Computed values

Within DD-RSH-CAM, SO3 (P21/c) is found to have a calculated band gap of 10.91 eV.
Within HSE06, SnSe3 (P4/mmm) is found to have a calculated band gap of 0.00 eV.
Within revM06, AlGa2InP4 (P-4m2) ((001) in-plane biaxial strain of +1%, no out-of-plane cell relaxation) (remark: doubtful: the k-points may have missed a band edge, or a crossing of bands) is found to have a calculated band gap of 3.40 eV.
Within HSE06, MgB2SiO6 (R-3) is found to have a calculated band gap of 7.86 eV.
ScYF6 (Fm-3m) was studied in LDA, where its calculated band gap equals 6.97 eV.
CoNi2Cu3Sn6 (R-3) was studied in HISS, where its calculated band gap equals 0.00 eV.
Within r²SCAN, Ca3Sc4O9 (R3) (on the lattice of Sr3Sc4O9) is found to have a calculated band gap of 4.39 eV.
As measured, Sn (α, Fd-3m) at ambient pressure has a band gap of 0.0 eV (300 K). alpha-Sn (Fd-3m) (under 1 GPa pressure) was studied in PBEsol, where its calculated band gap equals 0.00 eV.